First-principles data

[optPBE-vdW] Nb3Hf2VGeSi2 (Amm2) (remark: doubtful: it includes the strain energy of another functional's geometry): formation energy referenced to the P-62m phases of Nb3Hf3GeSi2 and Nb3V3GeSi2 = 11.46 meV per atom